Simulation summary

* S at the symmetric tilt GB in hcp Ru with boundary plane (11-22) and tilt axis [1-100], 1.06 solutes per nm² of boundary: r2SCAN meta-GGA (remark: this method missed its lab check) most negative segregation energy among the sites, from the most stable site in bulk Ru (negative = attractive) -0.89 eV